Computed values

Formula	Space group	System	Theory	Vacuum work function [eV]
Ga2Cu	Fm-3m, No. 225	(110) surface plane, film thickness 10.2 Å	rSCAN	4.6